Computed values

NbTeSe in R3m
functional: vdW-DF3-opt2
sliding energy barrier: 2.64 meV/Å²
barrier height for layer gliding (at the higher-barrier gap where there are two): 2.64 meV/Å²

RhPBr₂ in P3m1, No. 156
functional: r2SCAN+D3
sliding energy barrier: 0.75 meV/Å²
barrier height for layer gliding (at the higher-barrier gap where there are two): 0.75 meV/Å²

orthorhombic SiAs₂
functional: r2SCAN+D4
sliding energy barrier: 0.72 meV/Å²
barrier height for layer gliding (at the higher-barrier gap where there are two): 0.72 meV/Å²

P₂S₃ in P2₁/c, No. 14
functional: r2SCAN+D3
sliding energy barrier: 4.53 meV/Å²
barrier height for layer gliding (at the higher-barrier gap where there are two): 4.53 meV/Å²